When CoGa5 (space group I4/mcm) is calculated with r²SCAN, the R(450 nm) is 62 %, the R(550 nm) is 65 %, the R(633 nm) is 66 % and the R(650 nm) is 65 %.
We ran r²SCAN on Zr2BiP (space group R3m) and found that its R(450 nm) is 49 %, its R(550 nm) is 52 %, its R(633 nm) is 52 % and its R(650 nm) is 51 %.